DFT results

Q: What does r²SCAN give for V$_{2}$Rh$_{3}$Pd$_{3}$ (space group Pmmm)?
A: The nearest-neighbour bond length d(V–Rh) is 2.65 angstrom, the nearest-neighbour bond length d(Rh–Pd) is 2.67 angstrom and the minimum Pd–Pd interatomic distance is 2.69 angstrom.

Q: What does r2SCAN+U give for K3CeBr6 (space group P21/c)?
A: The nearest-neighbour bond length d(Ce–Br) is 2.91 angstrom and the nearest-neighbour bond length d(K–Br) is 3.20 angstrom.

Q: What does r²SCAN give for Ta$_{4}$NbW (space group P4/mmm)?
A: The nearest-neighbour bond length d(Ta–W) is 2.79 angstrom and the nearest-neighbour bond length d(Ta–Nb) is 2.84 angstrom.

Task: estimate the r2SCAN+rVV10 result for SbPF$_{6}$ (space group Pm).
Answer: nearest-neighbour bond length d(P–F) 1.58 angstrom and nearest-neighbour bond length d(Sb–F) 1.92 angstrom